{"formula": "silicon carbodiimide nitride (Si2CN4)", "sg": "Aea2, orthorhombic", "case": "C-site La (La_C), with chemical potentials relative to the elements of -5.03 eV for La and 0 eV for C", "xc": "r2SCAN with HSE06 band edges", "remark": "the host itself is unstable; the chemical potentials are unsure; not converged with the cell's size; an unsure finite-size correction; not checked against measurements", "formation energy (charge +3, Fermi level at VBM) [eV]": 0.73, "formation energy (charge +2, Fermi level at VBM) [eV]": 1.88}
{"formula": "Si–O bond-breaking reaction of the OH⁻ anion with the zirconium silicate cluster SiF3-OZr(OH)3 in water", "case": "3 further explicit waters, etchant at 1 mol/L, associative path", "xc": "ωB97M-V/SMD//B3LYP-D4", "remark": "this method missed its lab check; includes the metal's uptake of water; the metal may hold too few waters; forms with a further bridge, which can be much lower, were left out", "ΔG of the reactant complex vs. separated reactants (25 °C) [kJ/mol]": -79.1, "activation free energy ΔG‡ from the isolated reactants to TS1 at 25 °C (H transfer with formation of the Si-O bond) [kJ/mol]": -56.8, "ΔG(INT1, adduct) at 25 °C relative to separated reactants [kJ/mol]": -99.0, "ΔG(TS2, 2 H transfers) vs. separated reactants at 25 °C [kJ/mol]": -55.2, "ΔG(IM2) relative to isolated reactants (adduct, T = 25 °C) [kJ/mol]": -78.4, "Gibbs free energy change from the separate reactants to transition state 3 (forming the Si–O bond and transferring H) at 25 °C [kJ/mol]": -56.4}
{"formula": "the reaction Co(CO)2* → Co(CO)* + CO* on Al/Co-terminated CoAl(110) precovered with 6.6 CO per nm²", "case": "0.91 nm² cell", "xc": "optB88-vdW//rev-vdW-DF2", "remark": "the same calculation in rev-vdW-DF2 missed its lab check on clean surfaces' barriers", "ETS − E(separately adsorbed products) [eV]": 0.65, "transition-state destabilization relative to the clean surface, both energies referenced to the gas (positive = less stable) [eV]": 1.25}
{"formula": "HBr adsorbed on AlN(10-10), with one OH on each top Al and one H on each top N", "case": "coverage 1.08 per nm², reacted: split into Br (unbound) and H (on O), 1 Br-H bond opened", "xc": "HSE06-D3//r2SCAN+rVV10", "remark": "not checked against measurements; the surface is metastable, as it has a lower form; other products may be lower", "reactive adsorption energy from the gas (negative if exothermic) [eV]": -1.00}